{"formula": "Fe(OH)3 (ferric hydroxide)", "sg": "No. 161", "xc": "r2SCAN meta-GGA", "volume per atom [Å³ per atom]": 7.8}